Computed values

Formula & Space group & Case & experiment & Method & Remark & Result \\
\hline
RuIn₃ & P4₂/mnm, tetragonal & -2.4% uniaxial strain along [100] & - & HSE & - & calculated minimum direct band gap 1.105 eV; elastic strain energy 5.639 meV/atom; applied uniaxial stress (σ > 0 for tension) -3.168 GPa \\
MgCdZn₂Se₄ & I4̄2m, tetragonal & - & - & HSE & - & calculated minimum direct band gap 2.368 eV; hole conductivity effective mass (directional harmonic mean) 0.351 m₀ \\
Ti4Co3IrBi4 & P-43m & - & - & GGA-PBEsol & - & calculated minimum direct band gap 0.697 eV \\
Li₂CaPH & Cmcm, orthorhombic & - & - & GW (G₀W₀@HSE06) & - & calculated minimum direct band gap 3.013 eV \\
Au₂CdPbS₄ & Pmn2₁, orthorhombic & - & - & HSE & - & calculated minimum direct band gap 0.871 eV \\
Ca₃Ga₂O₆ & I4/mmm, tetragonal & +2% uniaxial strain along [100] & - & HSE & - & calculated minimum direct band gap 4.038 eV; median of the energy distribution of optical transitions 10.33 eV \\
Ga4B3N6P & R3m & - & - & N12 & - & calculated minimum direct band gap 1.130 eV \\
stibnite-type bismuth sulfide & - & -3% uniaxial strain along [001], other dimensions held & Bi2S3 (Pnma): smallest direct gap = 1.7 eV (electrodeposited film) & r2SCAN+D3(BJ) & - & calculated minimum direct band gap 1.578 eV \\
C2F6Hg2O6S2 & P-1 & at 1.5 GPa & - & DD-RSH-CAM & - & calculated minimum direct band gap 6.732 eV \\
C₄H₇BrINS₂ & Cc, monoclinic & - & - & ωB97X & - & calculated minimum direct band gap 8.357 eV \\
H₅NCl₂ & Imm2, orthorhombic & +1.8% shear strain between [010] and [001] & - & HSE06+D3 & - & calculated minimum direct band gap 6.833 eV; elastic strain energy 0.035 meV/atom; shear component of the stress tensor 0.041 GPa \\
In₆AlSb₇ & R3m, rhombohedral & -1% uniaxial strain along [0001] & - & PBEsol+D3 & doubtful: the gap is so narrow that the bands may be crossed or inverted & calculated minimum direct band gap 0.036 eV \\
SnClI & Pnma, orthorhombic & - & - & r2SCAN+rVV10 & - & calculated minimum direct band gap 2.738 eV \\
zinc-blende CdS & F-43m & +1% uniaxial strain along [110] & unstrained CdS (cubic, F-43m): band gap = 2.41 eV; unstrained CdS (wurtzite, zincblende): hole mass = 0.8 m_e (300 K) & HSE & - & calculated minimum direct band gap 2.062 eV; hole conductivity effective mass (directional harmonic mean) 0.369 m₀; elastic strain energy 0.427 meV/atom; applied uniaxial stress (σ > 0 for tension) 0.527 GPa \\
KHBr₂ & R3̄m, rhombohedral & - & - & HISS & - & calculated minimum direct band gap 6.057 eV; hole conductivity effective mass (directional harmonic mean) 1.395 m₀; VRH shear modulus G 1.81 GPa; VRH Young's modulus 5.11 GPa; elastic stiffness c11 11.14 GPa; elastic stiffness c12 7.35 GPa \\
In₈AlGaP₆As₄ & C2, monoclinic & - & - & r²SCAN & - & calculated minimum direct band gap 0.816 eV \\